Sc3HgO (space group Pm-3m) / r2SCAN / magnetic moment: 0.0 μ_B/atom